compound & system & theory & remark & result \\
\hline
non-crystalline Ga$_{2}$O$_{3}$ & O atom (bonded to 3 Ga; 3.53 Å from the defect) at an O vacancy (charge 0; the missing O was bonded to 3 Ga; nearest metals Ga at 1.5 Å, Ga at 1.6 Å, Ga at 2.5 Å, Ga at 3.3 Å and Ga at 3.3 Å) & r2SCAN & such values missed their lab check; a learned potential made the glass & quadrupole coupling C_Q of ¹⁷O -5.26 MHz; field-gradient asymmetry η 0.70 \\
the reaction MoO2(acac)* → MoO2* + acac* on Mo(321) & acac: acetylacetonate & optB88-vdW//rev-vdW-DF2 & this method puts whole depositions too far uphill & reaction energy (each species adsorbed separately) -0.88 eV \\
transition state of the gas-phase abstraction Ir(MeCp)(chd) + NH2 → Ir(cyclo[CH2CHCHCHCHCH])(MeCp) + NH3 & doublet path; chd: 1,3-cyclohexadiene & ωB97X-D3(BJ) & - & C-H distance (breaking bond) 1.26 Å; C-H Mayer bond order (breaking bond) 0.61; N-H distance (forming bond) 1.35 Å; N-H Mayer bond order (forming bond) 0.45 \\
F_O in amorphous In-Ga-Zn-O (In:Ga:Zn = 1:1:2) & originally four-coordinate O site, 1.90 Å to Ga, 2.08 Å to Zn, 2.09 Å to In, 2.25 Å to Zn, Fermi level at the bottom of the conduction band, ½F$_{2}$ and ½O$_{2}$ as references & HSE06 & a learned potential made the glass; not checked against measurements; one site in one model; includes a lasting rearrangement of the glass & formation energy (charge +1) -0.51 eV \\
amorphous In-Ga-Zn-O (In:Ga:Zn = 3:1:2) & Zn atom (bonded to 4 O; 3.89 Å from the defect) at an O vacancy holding one H (charge +1; as H on metal; the missing O was bonded to 1 In, 1 Ga and 2 Zn; nearest metals Ga at 1.7 Å, In at 2.2 Å, Zn at 2.9 Å, Zn at 3.0 Å and Zn at 3.0 Å) & LAK on r2SCAN geometries & such values missed their lab check; a learned potential made the glass; includes a lasting rearrangement of the glass & quadrupole coupling C_Q of ⁶⁷Zn 13.8 MHz \\
ZrO$_{2}$ in the tetragonal P42/nmc phase with 6.25% barium and 6.25% tungsten substitution on the cation sublattice & zero stress, one Zr$_{28}$Ba$_{2}$W$_{2}$O$_{64}$ special quasirandom structure (SQS) & HSE06 & not checked against measurements; the tetragonal cell is distorted, and is tetragonal only on average & mean optical permittivity 4.69 \\
V_O with 2 N substituting for 2 adjacent O, near the amorphous HfO$_{2}$/amorphous In$_{2}$O$_{3}$ interface & d$_{int}$ = 2.4 Å (in a-In$_{2}$O$_{3}$, from interface #1) & r2SCAN & one site in one model; the glass itself may hold the carrier; a nearby site is lower; a lower state of another sort isn't counted; includes a wider rearrangement of the stack; the same calculation in HSE06 missed its lab check & transition level above valence band of amorphous In2O3 (+2/0) 0.63 eV \\
non-crystalline InGaZnO$_{4}$ & O atom (bonded to 2 In and 2 Zn; 2.68 Å from the defect) at interstitial H (charge -1; as H on metal; nearest metals Zn at 1.7 Å, In at 1.8 Å, Zn at 2.8 Å, In at 2.8 Å and Ga at 2.9 Å) & HSE06 on r2SCAN geometries & such values missed their lab check; a learned potential made the glass; usually not the lowest form at this charge & quadrupole coupling C_Q of ¹⁷O 3.60 MHz \\
Si at the Ir/SiO$_{2}$ coincidence phase boundary, (111) plane of Ir against the O-terminated (0001) plane of α-quartz SiO$_{2}$ & solute at the most stable interstitial site, one per 0.83 nm², 13:4 coincidence cell, 13.9° rotation, SiO$_{2}$ strained by -0.4% and -0.4% & r2SCAN & not checked against measurements; an idealized interface, with no sites tried inside the SiO2; the partner has distorted; an atom of the other material was displaced & segregation energy from a substitutional site in bulk Ir (negative if bound) -4.06 eV \\
monoclinic hafnium(IV) oxide & ruthenium in an interstitial position ($\mathrm{Ru_{i}}$), charge +2, spin 1, about Ci symmetry, nucleus: Ru with 4 O at 2.00 Å and 2 Hf at 2.56 to 2.57 Å, part of the defect and with the most spin & PBEsol on HSE06 geometries & not checked against measurements; the ground state is unsure & quadrupole coupling eQVzz/h of ¹⁰¹Ru 192 MHz \\
an isolated pair of neutral Nb and Sn atoms & lowest electronic state found, spin-unrestricted & scalar-relativistic r2SCAN & - & expectation value of S² (1.4 Å apart) 3.79; expectation value of S² (1.5 Å apart) 3.79; expectation value of S² (1.6 Å apart) 3.79; expectation value of S² (1.8 Å apart) 3.79; expectation value of S² (2 Å apart) 3.83; expectation value of S² (2.2 Å apart) 3.97 \\
gaseous [CuF]2 & name: copper monofluoride dimer & CCSD(T)//ωB97X-D3(BJ) & not checked against measurements & vertical electron affinity 1.98 eV; adiabatic electron affinity 2.08 eV; anion vertical detachment energy 2.34 eV \\